DFT results

A Cl atom (in Cl4Ta; bonded to Ta; one of 2 alike) of the adsorbed product of the step O-H* + TaCl5 → O-TaCl4* + HCl on HfO2 (amorphous, 6.7 surface OH per nm²) (coverage = 0.84/nm2) was studied in r2SCAN+rVV10 (remark: one small patch, and a learned potential made the glass; the product may have lower forms), where its bond length Cl-Ta equals 2.29 Å and its height above the adsorbate-free surface's top heavy atom equals 2.5 Å.